Computed values

| Compound | Space group | Method | Result |
|---|---|---|---|
| Be2CaRb2Se4 | C2/m, #12 | r2SCAN+rVV10 | mean Bader basin volume V_Bader of Rb 27.9 Å3; mean Bader basin volume V_Bader of Ca 13.3 Å3; mean Bader basin volume V_Bader of Be 2.6 Å3; mean Bader basin volume V_Bader of Se 38.3 Å3 |
| MoW4V3 | P4/mmm, #123 | r²SCAN | mean Bader basin volume V_Bader of V 10.2 Å3; mean Bader basin volume V_Bader of W 18.2 Å3; mean Bader basin volume V_Bader of Mo 14.7 Å3 |
| FrCuO | Cmcm | r2SCAN+rVV10 | mean Bader basin volume V_Bader of Fr 42.5 Å3; mean Bader basin volume V_Bader of Cu 20.3 Å3; mean Bader basin volume V_Bader of O 15.6 Å3 |
| Ba2Sr2Ag3 | C2/m | r²SCAN | mean Bader basin volume V_Bader of Ba 37.4 Å3; mean Bader basin volume V_Bader of Sr 35.3 Å3; mean Bader basin volume V_Bader of Ag 48.0 Å3 |
| YNaP2O7 | P2_1, #4 | r²SCAN | mean Bader basin volume V_Bader of Na 8.9 Å3; mean Bader basin volume V_Bader of Y 12.8 Å3; mean Bader basin volume V_Bader of P 2.8 Å3; mean Bader basin volume V_Bader of O 17.1 Å3 |
| UK5S5 | C2/m, #12 | r2SCAN+rVV10 | mean Bader basin volume V_Bader of K 21.7 Å3; mean Bader basin volume V_Bader of U 19.6 Å3; mean Bader basin volume V_Bader of S 37.0 Å3 |
| TlAuSb | Pna2_1, #33 | r2SCAN+rVV10 | mean Bader basin volume V_Bader of Au 25.2 Å3; mean Bader basin volume V_Bader of Tl 26.7 Å3; mean Bader basin volume V_Bader of Sb 26.7 Å3 |
| U3Ni5Al19 | Cmcm | r²SCAN | mean Bader basin volume V_Bader of U 22.8 Å3; mean Bader basin volume V_Bader of Ni 27.2 Å3; mean Bader basin volume V_Bader of Al 12.2 Å3 |
| GaZrAu2 | I4/mmm, #139 | r²SCAN | mean Bader basin volume V_Bader of Au 21.7 Å3; mean Bader basin volume V_Bader of Zr 13.6 Å3; mean Bader basin volume V_Bader of Ga 15.6 Å3 |
| Ba2Sr3Sb4 | P21/c | r2SCAN+rVV10 | mean Bader basin volume V_Bader of Ba 30.5 Å3; mean Bader basin volume V_Bader of Sr 21.7 Å3; mean Bader basin volume V_Bader of Sb 51.7 Å3 |
| Fe2NiAu | P4/mmm | r²SCAN | mean Bader basin volume V_Bader of Fe 11.0 Å3; mean Bader basin volume V_Bader of Ni 11.7 Å3; mean Bader basin volume V_Bader of Au 18.5 Å3 |
| Pd5CoSe | P4/mmm, #123 | r²SCAN | mean Bader basin volume V_Bader of Co 11.3 Å3; mean Bader basin volume V_Bader of Pd 16.3 Å3; mean Bader basin volume V_Bader of Se 16.6 Å3 |
| Ga3NbSc2 | Cmmm, #65 | r²SCAN | mean Bader basin volume V_Bader of Sc 11.6 Å3; mean Bader basin volume V_Bader of Nb 18.6 Å3; mean Bader basin volume V_Bader of Ga 21.2 Å3 |
| Ti2S | Pnnm, #58 | r²SCAN | mean Bader basin volume V_Bader of Ti 12.4 Å3; mean Bader basin volume V_Bader of S 18.9 Å3 |
| CsKAu2Te2 | P-3m1 | r2SCAN+rVV10 | mean Bader basin volume V_Bader of Cs 37.9 Å3; mean Bader basin volume V_Bader of K 20.8 Å3; mean Bader basin volume V_Bader of Au 31.6 Å3; mean Bader basin volume V_Bader of Te 37.9 Å3 |
| Hf6SnBi | Pm-3 | r²SCAN | mean Bader basin volume V_Bader of Hf 19.6 Å3; mean Bader basin volume V_Bader of Sn 28.5 Å3; mean Bader basin volume V_Bader of Bi 29.6 Å3 |
| Ba6BiSe2At3 | C2/m | r2SCAN+rVV10 | mean Bader basin volume V_Bader of Ba 31.1 Å3; mean Bader basin volume V_Bader of Bi 59.3 Å3; mean Bader basin volume V_Bader of Se 44.0 Å3; mean Bader basin volume V_Bader of At 57.5 Å3 |
| SnNi6S2 | I4mm, #107 | r²SCAN | mean Bader basin volume V_Bader of Ni 11.2 Å3; mean Bader basin volume V_Bader of Sn 14.7 Å3; mean Bader basin volume V_Bader of S 17.9 Å3 |
| K2Po5 | C2/m, #12 | r2SCAN+rVV10 | mean Bader basin volume V_Bader of K 23.5 Å3; mean Bader basin volume V_Bader of Po 46.6 Å3 |
| PuBrCl2 | Cc | r2SCAN+U | mean Bader basin volume V_Bader of Pu 21.0 Å3; mean Bader basin volume V_Bader of Br 41.5 Å3; mean Bader basin volume V_Bader of Cl 35.9 Å3 |
| La2Mn3RhP4 | P-4m2 | r²SCAN | mean Bader basin volume V_Bader of La 22.0 Å3; mean Bader basin volume V_Bader of Mn 11.8 Å3; mean Bader basin volume V_Bader of Rh 17.5 Å3; mean Bader basin volume V_Bader of P 21.4 Å3 |
| HfMn3Pd12 | P4/mmm | r²SCAN | mean Bader basin volume V_Bader of Hf 12.1 Å3; mean Bader basin volume V_Bader of Mn 11.0 Å3; mean Bader basin volume V_Bader of Pd 16.4 Å3 |
| AgCeSi2 | Cmcm, #63 | r²SCAN | mean Bader basin volume V_Bader of Ce 21.1 Å3; mean Bader basin volume V_Bader of Ag 18.9 Å3; mean Bader basin volume V_Bader of Si 19.5 Å3 |
| EuCa2SbBr3 | P4/mmm, #123 | r2SCAN+rVV10 | mean Bader basin volume V_Bader of Ca 15.0 Å3; mean Bader basin volume V_Bader of Eu 21.2 Å3; mean Bader basin volume V_Bader of Sb 50.8 Å3; mean Bader basin volume V_Bader of Br 42.2 Å3 |
| Ga3In2 | Fdd2, #43 | r²SCAN | mean Bader basin volume V_Bader of In 24.2 Å3; mean Bader basin volume V_Bader of Ga 20.2 Å3 |
| NiScSi2 | Immm, #71 | r²SCAN | mean Bader basin volume V_Bader of Sc 10.8 Å3; mean Bader basin volume V_Bader of Ni 15.0 Å3; mean Bader basin volume V_Bader of Si 16.5 Å3 |
| AlCu | P2_12_12_1, #19 | r²SCAN | mean Bader basin volume V_Bader of Cu 17.2 Å3; mean Bader basin volume V_Bader of Al 9.4 Å3 |
| SrY2IrO6 | P21/c | r²SCAN | mean Bader basin volume V_Bader of Y 13.1 Å3; mean Bader basin volume V_Bader of Sr 16.4 Å3; mean Bader basin volume V_Bader of Ir 12.7 Å3; mean Bader basin volume V_Bader of O 13.7 Å3 |
| Sn3InLa3 | C2/m, #12 | r²SCAN | mean Bader basin volume V_Bader of La 26.4 Å3; mean Bader basin volume V_Bader of In 28.6 Å3; mean Bader basin volume V_Bader of Sn 35.9 Å3 |
| CrKRbO4 | P2_1/m, #11 | r²SCAN | mean Bader basin volume V_Bader of Rb 25.6 Å3; mean Bader basin volume V_Bader of K 18.7 Å3; mean Bader basin volume V_Bader of Cr 7.2 Å3; mean Bader basin volume V_Bader of O 17.8 Å3 |
| C14H10N2 | P21/c | r2SCAN+rVV10 | mean Bader basin volume V_Bader of C 10.3 Å3; mean Bader basin volume V_Bader of H 5.7 Å3; mean Bader basin volume V_Bader of N 14.2 Å3 |
| RuLaSiN | P4/nmm, #129 | r²SCAN | mean Bader basin volume V_Bader of La 20.5 Å3; mean Bader basin volume V_Bader of Ru 19.5 Å3; mean Bader basin volume V_Bader of Si 9.3 Å3; mean Bader basin volume V_Bader of N 17.3 Å3 |